LaNi4B (space group P6/mmm) by r²SCAN => energy of formation -0.38 eV/atom
Pb3SiO8 (space group P3_221) by r²SCAN => energy of formation -1.26 eV/atom
ZrTi (space group Pmma) by r²SCAN => energy of formation 0.05 eV/atom
AgInSnSe4 (space group I-4) by r²SCAN => energy of formation -0.49 eV/atom
KAg2Te2 (space group P2_1/m) by r2SCAN+rVV10 => energy of formation -0.46 eV/atom
SnTe8Se7O32 (space group P1) by r2SCANh => energy of formation -0.92 eV/atom
Ba3Al5 (space group P6_3/mmc) by r²SCAN => energy of formation -0.29 eV/atom
K2ZnTe2 (space group Ibam) by r²SCAN => energy of formation -1.05 eV/atom